DFT results

Q: What does r²SCAN with a full core hole give for an O atom (neighbours In at 2.08 Å (which has 5 O), In at 2.16 Å (6 O), In at 2.17 Å (5 O)) in amorphous InGaZnO4 of low density (4.75 g/cm³) (defect-free, quenched sample 5, 1 eV broadening, energy scale calibrated to ZnO's measured peak) (remark: such values missed their lab check; a learned potential made the glass)?
A: The O K-edge absorption threshold (taken at a cross-section of 0.25 Mb) is 530.55 eV, the O K-edge XAS intensity-weighted average energy (IWAE, 528–548 eV) is 538.20 eV, the photon energy of the 1st of 3 absorption maxima at the oxygen K edge is 532.0 eV, the absorption peak position E_peak at the O K edge (peak 2 of 3) is 536.4 eV and the photon energy at the 3rd of 3 O K-edge absorption maxima is 539.2 eV.